| compound | system | functional | remark | result |
|---|---|---|---|---|
| amorphous gallium zinc oxide with an atomic Ga:Zn ratio of 1:2 | O atom (bonded to 1 Ga and 3 Zn; 3.97 Å from the defect) at an O vacancy holding one H (charge +1; as H on metal; the missing O was bonded to 1 Ga and 3 Zn; nearest metals Ga at 1.7 Å, Zn at 2.2 Å, Zn at 2.3 Å, Zn at 2.6 Å and Zn at 3.4 Å) | LAK on r²SCAN geometries | such values missed their lab check; a learned potential made the glass | nuclear quadrupole coupling constant C_Q of ¹⁷O 2.66 MHz |
| a-InGaZnO₄ obtained at a quenching rate of 3 K ps⁻¹ | O atom (bonded to 2 In, 1 Ga and 1 Zn; to 1 In, 1 Ga and 1 Zn without the defect; 3.91 Å from the defect) at an O vacancy holding one H (charge -1; as H on metal; the missing O was bonded to 2 In and 1 Zn; nearest metals In at 1.8 Å, In at 1.9 Å, Zn at 2.2 Å, Ga at 3.3 Å and Zn at 3.5 Å) | DFT (r2SCAN) | such values missed their lab check; a learned potential made the glass; it may ionize in a larger cell; metals trap two of the electrons, and in HSE06 such forms are almost never as stable as charge +1 | nuclear quadrupole coupling constant C_Q of ¹⁷O 2.63 MHz; EFG tensor asymmetry 0.68 |
| amorphous gallium zinc oxide with an atomic Ga:Zn ratio of 5:1 | O atom (bonded to 1 Ga and 2 Zn; 3.06 Å from the defect) at an O vacancy holding one H (charge -1; as H on metal; the missing O was bonded to 3 Ga and 1 Zn; nearest metals Ga at 1.6 Å, Ga at 1.7 Å, Ga at 2.3 Å, Zn at 2.6 Å and Ga at 3.4 Å) | DFT (r2SCAN) | such values missed their lab check; a learned potential made the glass; metals trap two of the electrons | nuclear quadrupole coupling constant C_Q of ¹⁷O 5.00 MHz; EFG tensor asymmetry 0.74 |
| amorphous indium gallium oxide with an atomic In:Ga ratio of 3:1 | O atom (bonded to 3 In; 2.96 Å from the defect) at an O vacancy with one H 3.6 Å away (charge -1; as H on metal; the missing O was bonded to 3 In and 1 Ga; the metals nearest to the vacant site are Ga at 1.3 Å, In at 1.7 Å, In at 2.6 Å, In at 2.6 Å and In at 3.7 Å) | DFT (r2SCAN) | such values missed their lab check; a learned potential made the glass; metals trap two of the electrons, and in HSE06 such forms are almost never as stable as charge +1 | nuclear quadrupole coupling constant C_Q of ¹⁷O 4.77 MHz; EFG tensor asymmetry 0.25 |
| amorphous oxide with a metal composition of In:Ga:Zn = 1:4:1 | O atom (bonded to 1 In and 2 Ga; 3.18 Å from the defect) at an O vacancy (charge 0; the missing O was bonded to 2 Ga and 1 Zn; nearest metals Zn at 1.3 Å, Ga at 1.5 Å, Ga at 2.9 Å, Ga at 3.2 Å and Ga at 3.3 Å) | DFT (r2SCAN) | such values missed their lab check; a learned potential made the glass | nuclear quadrupole coupling constant C_Q of ¹⁷O 4.93 MHz; EFG tensor asymmetry 0.36 |
| amorphous oxide with a metal composition of In:Ga:Zn = 1:3:6 | O atom (bonded to 2 In and 2 Zn; 3.20 Å from the defect) at an O vacancy (charge +2; the missing O was bonded to 1 Ga and 3 Zn; nearest metals Zn at 1.7 Å, Ga at 2.3 Å, Ga at 2.6 Å, Zn at 2.8 Å and Zn at 2.8 Å) | LAK on r²SCAN geometries | such values missed their lab check; a learned potential made the glass; includes a lasting rearrangement of the glass | nuclear quadrupole coupling constant C_Q of ¹⁷O 1.73 MHz |
| amorphous In-Ga-Zn oxide (In:Ga:Zn = 3:2:1) | O atom (bonded to 4 In at 2.09 to 2.33 Å), defect-free, quenched sample 8 | HSE06 on r²SCAN geometries | such values missed their lab check; a learned potential made the glass | nuclear quadrupole coupling constant C_Q of ¹⁷O 3.49 MHz |
| amorphous gallium zinc oxide with an atomic Ga:Zn ratio of 1:1 | O atom (bonded to 3 Ga; 3.40 Å from the defect) at an O vacancy (charge +2; the missing O was bonded to 3 Ga; nearest metals Ga at 1.8 Å, Ga at 2.2 Å, Ga at 2.5 Å, Zn at 2.9 Å and Zn at 3.8 Å) | HSE06 on r²SCAN geometries | such values missed their lab check; a learned potential made the glass; includes a lasting rearrangement of the glass | nuclear quadrupole coupling constant C_Q of ¹⁷O 5.58 MHz |
| amorphous Ga2O3 | O atom (bonded to 3 Ga; 3.00 Å from the defect) at interstitial H (charge +1; as a hydroxyl; nearest metals Ga at 2.4 Å, Ga at 2.4 Å, Ga at 2.8 Å, Ga at 3.0 Å and Ga at 3.3 Å) | DFT (r2SCAN) | such values missed their lab check; a learned potential made the glass | nuclear quadrupole coupling constant C_Q of ¹⁷O 6.24 MHz; EFG tensor asymmetry 0.61 |
| amorphous indium gallium oxide with an atomic In:Ga ratio of 1:2 | O atom (bonded to 1 In and 2 Ga; 3.18 Å from the defect) at an O vacancy holding one H (charge +1; as H on metal; the missing O was bonded to 2 In and 1 Ga; nearest metals Ga at 1.9 Å, In at 2.7 Å, Ga at 3.0 Å, Ga at 3.2 Å and In at 3.2 Å) | DFT (r2SCAN) | such values missed their lab check; a learned potential made the glass | nuclear quadrupole coupling constant C_Q of ¹⁷O 3.94 MHz; EFG tensor asymmetry 0.84 |
| amorphous oxide with a metal composition of In:Ga:Zn = 2:1:2 | O atom (bonded to 1 In, 1 Ga and 2 Zn; 3.09 Å from the defect) at an O vacancy holding one H (charge -1; as H on metal; the missing O was bonded to 2 In and 1 Ga; nearest metals Ga at 1.6 Å, In at 1.6 Å, In at 2.8 Å, Ga at 3.2 Å and Zn at 3.5 Å) | LAK on r²SCAN geometries | such values missed their lab check; a learned potential made the glass; it may ionize in a larger cell; metals trap two of the electrons, and in HSE06 such forms are almost never as stable as charge +1; the sign means little, as η is near 1 | nuclear quadrupole coupling constant C_Q of ¹⁷O -1.52 MHz |
| amorphous indium zinc oxide with an atomic In:Zn ratio of 5:1 | O atom (bonded to 3 In and 1 Zn; to 2 In and 1 Zn without the defect; 2.69 Å from the defect) at an O vacancy (charge +2; the missing O was bonded to 2 In and 1 Zn; nearest metals Zn at 2.3 Å, In at 2.5 Å, In at 2.9 Å, Zn at 3.2 Å and In at 3.2 Å) | DFT (r2SCAN) | such values missed their lab check; a learned potential made the glass | nuclear quadrupole coupling constant C_Q of ¹⁷O -3.77 MHz; EFG tensor asymmetry 0.47 |
| amorphous In-Ga-Zn oxide (In:Ga:Zn = 2:3:1) | O atom (bonded to 1 In and 2 Ga at 1.86 to 2.25 Å), defect-free, quenched sample 7 | DFT (r2SCAN) | such values missed their lab check; a learned potential made the glass; the sign means little, as η is near 1 | nuclear quadrupole coupling constant C_Q of ¹⁷O 4.35 MHz; EFG tensor asymmetry 0.98 |
| amorphous gallium zinc oxide with an atomic Ga:Zn ratio of 2:1 | O atom (bonded to 2 Ga and 1 Zn; 2.90 Å from the defect) at interstitial H (charge +1; as a hydroxyl; nearest metals Ga at 2.3 Å, Ga at 2.4 Å, Ga at 2.6 Å, Ga at 3.3 Å and Ga at 3.3 Å) | LAK on r²SCAN geometries | such values missed their lab check; a learned potential made the glass | nuclear quadrupole coupling constant C_Q of ¹⁷O 5.61 MHz |
| amorphous indium gallium oxide with an atomic In:Ga ratio of 1:5 | O atom (neighbours Ga at 1.81 Å (which has 4 O), Ga at 1.84 Å (4 O), Ga at 2.04 Å (3 O); 2.94 Å from the defect) at an O vacancy (charge 0; the missing O was bonded to 4 Ga; nearest metals Ga at 1.5 Å, Ga at 2.0 Å, Ga at 2.3 Å, Ga at 2.4 Å and Ga at 3.3 Å) | LAK on r²SCAN geometries | such values missed their lab check; a learned potential made the glass | nuclear quadrupole coupling constant C_Q of ¹⁷O 5.39 MHz; EFG tensor asymmetry 0.74 |
| amorphous indium gallium oxide with an atomic In:Ga ratio of 1:1 | O atom (bonded to 2 In and 1 Ga; 2.78 Å from the defect) at an O vacancy (charge 0; the missing O was bonded to 3 In and 1 Ga; nearest metals Ga at 1.5 Å, In at 2.0 Å, In at 2.4 Å, In at 2.5 Å and Ga at 3.5 Å) | LAK on r²SCAN geometries | such values missed their lab check; a learned potential made the glass | nuclear quadrupole coupling constant C_Q of ¹⁷O 5.91 MHz |
| amorphous oxide with a metal composition of In:Ga:Zn = 10:1:1 | O atom (bonded to 4 In at 2.15 to 2.29 Å), defect-free, melt-quenched sample 5 | DFT (r2SCAN) | such values missed their lab check; a learned potential made the glass | nuclear quadrupole coupling constant C_Q of ¹⁷O -2.62 MHz; EFG tensor asymmetry 0.65 |
| amorphous oxide with a metal composition of In:Ga:Zn = 2:1:3 | O atom (bonded to 1 In and 2 Zn; 2.86 Å from the defect) at an O vacancy (charge 0; the missing O was bonded to 1 In, 1 Ga and 2 Zn; nearest metals Zn at 1.6 Å, Zn at 1.6 Å, In at 2.0 Å, Ga at 2.3 Å and Zn at 3.3 Å) | HSE06 on r²SCAN geometries | such values missed their lab check; a learned potential made the glass | nuclear quadrupole coupling constant C_Q of ¹⁷O 4.37 MHz |
| amorphous oxide with a metal composition of In:Ga:Zn = 1:3:2 | O atom (bonded to 2 Ga and 1 Zn; 3.08 Å from the defect) at interstitial H (charge +1; as a hydroxyl; nearest metals Zn at 2.4 Å, In at 2.5 Å, Zn at 2.6 Å, Ga at 2.8 Å and Zn at 3.5 Å) | HSE06 on r²SCAN geometries | such values missed their lab check; a learned potential made the glass | nuclear quadrupole coupling constant C_Q of ¹⁷O -3.17 MHz |
| amorphous oxide with a metal composition of In:Ga:Zn = 5:1:3 | O atom (bonded to 3 In and 1 Zn; 2.84 Å from the defect) at an O vacancy holding one H (charge -1; as H on metal; the missing O was bonded to 4 In; nearest metals In at 1.7 Å, In at 1.8 Å, In at 2.2 Å, In at 2.4 Å and Zn at 3.2 Å) | LAK on r²SCAN geometries | such values missed their lab check; a learned potential made the glass; it may ionize in a larger cell; metals trap two of the electrons, and in HSE06 such forms are almost never as stable as charge +1 | nuclear quadrupole coupling constant C_Q of ¹⁷O 2.41 MHz |
| amorphous oxide with a metal composition of In:Ga:Zn = 3:1:1 | O atom (bonded to 2 In and 1 Ga; 3.80 Å from the defect) at an O vacancy with one H 3.9 Å away (charge -1; as H on metal; the missing O was bonded to 2 In and 1 Zn; the metals nearest to the vacant site are Ga at 1.1 Å, Zn at 1.8 Å, Zn at 2.0 Å, In at 3.3 Å and Zn at 3.4 Å) | DFT (r2SCAN) | such values missed their lab check; a learned potential made the glass; it may ionize in a larger cell; metals trap two of the electrons, and in HSE06 such forms are almost never as stable as charge +1 | nuclear quadrupole coupling constant C_Q of ¹⁷O 2.92 MHz; EFG tensor asymmetry 0.60 |
| amorphous oxide with a metal composition of In:Ga:Zn = 4:1:1 | O atom (bonded to 3 In and 1 Ga; 3.08 Å from the defect) at an O vacancy (charge 0; the missing O was bonded to 3 In; nearest metals In at 1.7 Å, In at 2.1 Å, In at 2.5 Å, In at 3.1 Å and In at 3.1 Å) | HSE06 on r²SCAN geometries | such values missed their lab check; a learned potential made the glass; it may ionize in a larger cell | nuclear quadrupole coupling constant C_Q of ¹⁷O -2.04 MHz |
| amorphous indium zinc oxide with an atomic In:Zn ratio of 2:1 | O atom (bonded to 4 In; 3.98 Å from the defect) at an O vacancy (charge +2; the missing O was bonded to 3 In and 1 Zn; nearest metals Zn at 2.0 Å, In at 2.4 Å, In at 2.5 Å, In at 2.6 Å and In at 3.3 Å) | DFT (r2SCAN) | such values missed their lab check; a learned potential made the glass | nuclear quadrupole coupling constant C_Q of ¹⁷O -1.84 MHz; EFG tensor asymmetry 0.86 |
| amorphous oxide with a metal composition of In:Ga:Zn = 1:1:2 | O atom (bonded to 2 In and 2 Zn; 3.75 Å from the defect) at interstitial H (charge -1; as a hydroxyl; nearest metals Ga at 2.3 Å, Ga at 2.4 Å, In at 2.8 Å, In at 2.8 Å and Zn at 2.9 Å) | DFT (r2SCAN) | such values missed their lab check; a learned potential made the glass; it may ionize in a larger cell; metals trap two of the electrons, and in HSE06 such forms are almost never as stable as charge +1; includes a lasting rearrangement of the glass | nuclear quadrupole coupling constant C_Q of ¹⁷O 2.69 MHz; EFG tensor asymmetry 0.03 |